First-principles data

LAK on r²SCAN geometries run on amorphous In-Ga-O with In:Ga = 1:1, O atom (bonded to 2 In and 1 Ga; 2.38 Å from the defect) at interstitial H (charge -1; as H on metal; nearest metals Ga at 1.7 Å, In at 1.8 Å, Ga at 2.7 Å, In at 3.1 Å and Ga at 3.3 Å) (remark: such values missed their lab check; a learned potential made the glass; usually not the lowest form at this charge; includes a lasting rearrangement of the glass) finished: ¹⁷O C_Q = 4.50 MHz